Computed values

(Na, Ga)-codoped w-ZnO with Na on 16.7% and Ga on 16.7% of cation sites (fully relaxed, single Zn$_{32}$Na$_8$Ga$_8$O$_{48}$ SQS) was studied in DFT-LDA (remark: the same calculation in r2SCAN+rVV10 missed its lab check; the gap is narrow, which makes responses unsure), where its basal-plane high-frequency permittivity ε$_∞$,11, 3 ∥ c equals 4.88 and its out-of-plane optical dielectric constant (parallel to c) equals 4.95.
Within RPBE//rev-vdW-DF2, the dissociation step *CHC(C)O → *CCO + *CH on O/Rh(211) with 16.9 O atoms per nm² already on the surface (lateral cell area: 1.07 nm²) (remark: the layer has a lower arrangement that the search missed; the surface itself rearranges; the layer rearranges into a higher form than its reference, and a lower one may exist; may include a further rebuilding of the surface; the layer is metastable) is found to have a coverage-induced shift of the transition-state energy from its clean-surface value, both relative to the gas phase of 2.67 eV.
A palladium interstitial defect (Pd$_\text{i}$) in A-type lanthanum oxide was studied in r²SCAN with HSE06 band edges (remark: a further charge may be stable; a lower state may be missing), where its highest stable charge state equals 4 e and its lowest stable charge state equals 0.00 e.
Within optB88-vdW//rev-vdW-DF2, N(CH$_3$)$_2$ on the Al/Ni-terminated (110) surface of NiAl at an initial O coverage of 6.4 atoms nm⁻² (lateral cell area: 0.94 nm²) (remark: the same calculation in rev-vdW-DF2 missed its lab check on clean surfaces; the search may have missed a lower arrangement of the layer) is found to have a reaction energy to form it from the gases CH$_4$, NH$_3$ and H$_2$ of 1.03 eV and a change in adsorption energy relative to the clean surface (positive = weaker binding) of -0.32 eV.
Within harmonic transition-state theory on rev-vdW-DF2, the reaction SiH3OC(CF3)(CHC(CF3)(O))* → hfac* + SiH3* on Ir(211) (hfac: hexafluoroacetylacetonate) (remark: this method missed its lab check on barriers; it probably has a faster way to split; only an estimate, as no saddle converged; a reactant or product has no intact minimum; further bonds break past the saddle) is found to have a log10 of the forward rate constant in s⁻¹ at 200 °C of 10.5, a log10 of the forward rate constant in s⁻¹ at 300 °C of 10.9, a log10 of the forward rate constant in s⁻¹ at 400 °C of 11.2 and a log10 of the reaction probability per gas-surface collision at 300 °C of 0.0.
Within B2GP-PLYP-D3(BJ)//ωB97X-D3(BJ), the Al(CF$_3$)⁻ + H dissociation channel of electron attachment to an isolated AlH(CF$_3$) molecule (remark: not checked against measurements) is found to have a 0 K thermochemical threshold energy of 1.22 eV.
the aqueous conversion of [Cd(HO2)2(H2O)4] (octahedral, singlet, ligand bound by 2 O, protonated at O ×2) to [Cd(HO2)(H2O2)(OH)(H2O)2] (square pyramidal, singlet, ligand bound by 1 O and 1 OH, protonated at O ×2 and coordinated O) (balanced by liquid water; ligand, in any protonation state: peroxide) was studied in PBE0-D3(BJ)/SMD//B3LYP-D4 with no outer waters (remark: not checked against measurements), where its ΔG° at 25 °C equals -12.7 kJ mol⁻¹.
Within scalar-relativistic r²SCAN, an isolated neutral Ge–Ru atom pair (lowest state found, E(AB) − E(A) − E(B)) (remark: not checked against measurements) is found to have an energy relative to the separated atoms at R = 1.3 Å of 36.15 eV, an energy relative to the separated atoms at R = 1.4 Å of 21.30 eV, an energy relative to the separated atoms at R = 1.5 Å of 11.86 eV, an energy relative to the separated atoms at R = 1.6 Å of 5.539 eV, an energy relative to the separated atoms at R = 1.8 Å of -0.917 eV and an energy relative to the separated atoms at R = 2 Å of -3.149 eV.
Within PBEsol ΔSCF on r²SCAN geometries, the complex formed by a hydrogen interstitial defect and a tin atom occupying a hafnium lattice site (H$_\text{i}$–Sn$_\text{Hf}$) in monoclinic hafnium oxide (No. 14) (charge +1, atom: Sn with 7 O at 2.02 to 2.35 Å, part of the defect) (remark: such values missed their lab check, which had only other elements) is found to have a Sn 3d XPS chemical shift vs. Sn on the Hf site (q = 0) of 0.40 eV.
Within GGA-PBEsol, Zn/Hf co-doped rocksalt AlN with 16.7% Zn and 16.7% Hf on the cation sites (fully relaxed, single Al$_{32}$Zn$_8$Hf$_8$N$_{48}$ SQS) (remark: the same calculation in r2SCAN+rVV10 missed its lab check) is found to have an energy difference from the wurtzite phase, E − E$_{wurtzite}$ of 177.4 meV per formula unit.
Ag on Si's site next to interstitial H in diamond cubic Si (Fd-3m) (charge -1, spin 1/2, about Cs symmetry, nucleus: Si with 4 Si at 2.36 to 2.37 Å, 2.36 Å from the atom with the most spin, mean of 2 alike) was studied in DD-PBE0 on HSE06 geometries (remark: not fully relaxed), where its net spin within the atom's Voronoi cell equals 0.040 electrons.
the gas-phase silylation reaction IrH(CO)$_4$ + SiH$_4$ → Ir(SiH$_3$)(CO)$_4$ + H$_2$ was studied in CCSD(T)//ωB97X-D3(BJ) (remark: not checked against measurements; its basis overbinds saddles with such heavy atoms, so the barrier is probably too low), where its activation enthalpy ΔH‡ at 298 K for the singlet pathway from isolated reactants equals 240.7 kJ mol⁻¹.
perovskite SrTiO3 with 1 Zr for Ti in 4 formula units ((001) film clamped to the lattice of SrRuO3, space group P1) was studied in GGA-PBEsol (remark: not checked against measurements; functionals give different space groups; for one orientation of the dopants), where its lowest optical phonon frequency at q = 0 (20-atom cell, no non-analytic correction) equals 32 cm⁻¹ and its highest optical phonon frequency at q = 0 (20-atom cell, no non-analytical correction) equals 820 cm⁻¹.
the aqueous equilibrium [Ag(NH3)3]⁺ + NH3 ⇌ [Ag(NH3)4]⁺ was studied in PBE0-D3(BJ)/SMD//B3LYP-D4 with no outer waters (remark: the same calculation in ωB97M-V/SMD missed its lab check; the method's mean absolute error on like measurements is 8.8 log units), where its log10 of the stability constant at 25 °C equals -1.6.
The complex formed by a hydrogen interstitial defect and a silicon antisite on the nitrogen site (H$_\text{i}$–Si$_\text{N}$) in β-silicon nitride (charge +1, spin 1/2, on the N site with 3 Si at a mean 1.74 Å, about Cs symmetry, nucleus: Si with 3 N at 1.72 to 1.75 Å and 1 Si at 2.19 Å, 2.19 Å from the atom with the most spin, mean of 2 alike) was studied in HSE (remark: this charge is never the stable one), where its net spin within the atom's Voronoi cell equals 0.032 electrons, its site-projected net spin of s character (PAW sphere) equals 0.003 electrons, its spin-up minus spin-down p occupation in the atom's PAW sphere equals 0.009 electrons and its d-projected spin magnetization within the atom's PAW sphere equals 0.004 electrons.
Within HSE06 ΔSCF on r²SCAN+rVV10 geometries, a C atom (in C5H8InO3; bonded to H and 2 C) of the adsorbed product of the step O-In(acac)2* + H2O → O-In(OH)(acac)* + Hacac (earlier: In(acac)3 binds at O-H and loses acac as Hacac) on amorphous InGaZnO$_4$ with 6.9 OH groups/nm² (θ = 0.86 nm⁻²) (remark: not checked against measurements; one small patch, and a learned potential made the glass; the surface is metastable, as it has a lower form; the product may have lower forms) is found to have a core-level C 1s binding-energy shift (relative to C bonded to H and 2 C in gaseous In(acac)3) of -0.50 eV.